Computed values

| formula | space group | functional | formation enthalpy [eV per atom] | experiment |
|---|---|---|---|---|
| Co2P | Fm-3m | r2SCAN+rVV10 | -0.47 | Co2P (Pnma): formation enthalpy -196 kJ/mol (298 K) |